Sc3NiAl3Ge2 [P-62m], (11-20) surface, ending in Al over 2 Sc and, on the other side, ending in 2 Al over NiGe2 | r²SCAN | mean surface energy: 1.35 J/m² | mean tensile surface stress averaged over directions: 0.9 N/m